First-principles data

1. diamond (carbon), C interstitial (C_i), Cs-symmetric defect, net charge -2: PBEsol at r2SCAN's lattice (remark: the structure may be metastable in r2SCAN) carbon–carbon bond distance (shortest in the defect centre) 1.339 Å
2. amorphous InGaZnO4 with 6.9 OH groups/nm², C atom (in C5H8InO3; bonded to H and 2 C) of the adsorbed product of the step O-In(acac)2* + H2O → O-In(OH)(acac)* + Hacac (earlier: In(acac)3 binds at O-H and loses acac as Hacac), surface coverage 0.86 nm⁻²: r2SCAN+rVV10 (remark: one small patch, and a learned potential made the glass; the surface is metastable, as it has a lower form; the product may have lower forms) length of the C–C bond 1.40 Å, height above the topmost non-hydrogen atom of the adsorbate-free surface 2.5 Å
3. bare α-Al2O3(1-102), C atom (bonded to 2 C and N) of intact adsorbed aniline, coverage 0.82 per nm²: r2SCAN+rVV10 length of the C–C bond 1.39 Å, d(C–N) 1.44 Å, height above the topmost non-hydrogen atom of the adsorbate-free surface 2.2 Å
4. fluorinated ZnO(10-10) surface of wurtzite, 11.9 F per nm², C atom (bonded to 2 C and N) of intact adsorbed aniline, surface coverage 0.75 nm⁻²: r2SCAN+rVV10 (remark: the surface is metastable, as it has a lower form; a bond of the surface opens) length of the C–C bond 1.39 Å, d(C–N) 1.45 Å, height above the topmost non-hydrogen atom of the adsorbate-free surface 2.0 Å
5. h-boron nitride, C replacing B next to C replacing N (C_B–C_N), C2v center of charge 0, computed at the host's experimental unit-cell dimensions: r²SCAN C–C bond length at the defect 1.373 Å, net μ_spin 0 μB
6. bare (0001) β-Si3N4, C atom (in C11H22HfN3; bonded to 2 C and Hf, and to Si of the surface) of reacted HfCp(NMe2)3 (split into C11H22HfN3 (on N and Si) and H (on N)), surface coverage 0.67 nm⁻²: r2SCAN+rVV10 (remark: the surface is metastable, as it has a lower form; other products may be lower) length of the C–C bond 1.43 Å, d(C–Hf) 2.47 Å, C–Si bond length to the surface 1.88 Å, height above the topmost non-hydrogen atom of the adsorbate-free surface 1.5 Å